Calculated properties

slab model of the monoclinic Hf0.5Zr0.5O2 (-111) surface (P21/c, free-standing, 6 cation layers), Hf and Zr in alternate planes, with 2 H2O taken up on each face, doped with 1 Si for Hf per 44 Å² cell, dopants in the outermost cation layer at the face with the higher vacuum level before doping by r2SCAN+rVV10 (remark: not checked against measurements; includes a lasting rearrangement of the host; sensitive to the arrangement of H) -> doping-induced change in the vacuum-level step (face with the higher undoped vacuum level minus face with the lower) -0.30 eV